DFT results

formula; space group; system; functional; remark; result
pristine TiN(100) surface; -; "etch step *NH2 + *NH → *N + NH3(g) (NH3 forming from NH2 and a neighbouring NH; once the site has reacted with 3 HCl), 1.16 nm² surface cell"; RPBE//r²SCAN+rVV10; "not checked against measurements; its electronic state is in doubt; the initial surface has a lower form; the initial surface may have a lower form"; reaction energy with the products still adsorbed -1.71 eV
dissociation of adsorbed N2H4 into adsorbed NH2NH and H on Ru(0001) at an EtCp precoverage of 1.9 nm⁻²; -; surface cell area 1.59 nm²; r²SCAN+rVV10//rev-vdW-DF2; not checked against measurements; energy of reaction with all species adsorbed separately -1.01 eV
perovskite SrTiO3 with 4 Sr replaced by Ba in a supercell of 8 formula units; -; one quasi-random cell, (001) film at -1% biaxial strain, space group P42mc, pseudocubic axes a ≤ b; r²SCAN+rVV10; "not checked against measurements; for one orientation of the dopants; omits the quantum motion that keeps real SrTiO3 non-polar; includes local shifts around the defects"; "mean polar off-centring of titanium along the a axis 0.000 angstrom; mean Ti polar displacement along the b axis 0.000 angstrom; average polar shift of Ti in the c direction 0.137 angstrom"
loss of F⁻ from gaseous AlOF2⁻ to give AlOF; -; -; ωB97M-V//ωB97X-D3(BJ); not checked against measurements; dissociation energy at 0 K 4.99 eV
AlB2-type YB2; P6/mmm; r2SCAN structure; PBEsol; -; ⟨v_F⟩ 6.33 ×10⁵ m/s
the aqueous equilibrium CH4S ⇌ CH3S⁻ + H⁺; -; ligand, in any protonation state: methanethiolate; PBE0-D3(BJ)/SMD//B3LYP-D4 with 12 explicit outer waters; "the method's mean absolute error on like measurements is 1.6 log units; a structure keeps a stray imaginary mode"; dissociation constant (pKa, 25 °C) 7.3
MoSi2; I4/mmm; C11b structure, under a constant hydrostatic pressure of 4 GPa, in tension along [100], other stresses relaxed, stress and strain counted from the hydrostatic state; r2SCAN; past the first instability in r2SCAN; "enthalpy change ΔH at a tensile strain of 15% 283.3 meV atom⁻¹; enthalpy change ΔH at a tensile strain of 16.2% 322.4 meV atom⁻¹; enthalpy change ΔH at a tensile strain of 17.5% 364.5 meV atom⁻¹; enthalpy change ΔH at a tensile strain of 20% 435.8 meV atom⁻¹"
Cu(iPr-amd) adsorbed on Al-terminated θ-CuAl2(001) precovered with 3.8 CH3 per nm²; -; 1.83 nm² cell, iPr-amd: N,N'-diisopropylacetamidinate; rev-vdW-DF2; "this method missed its lab check on clean surfaces; the surface itself rearranges; the layer rearranges into a lower form than its reference; the search may have missed a lower arrangement of the layer"; "surface binding energy of the adsorbate, E_b (negative if bound) -4.52 eV; change in adsorption energy relative to the clean surface (positive = weaker binding) -0.20 eV"